[derived from HSE06, and from the study of self-trapping (r2SCAN, with the carrier's self-interaction removed), with any spin-orbit correction] Zn4InAl5S12 in P1: computed Eg (incl. any SOC shift) − STH level depth = 2.15 eV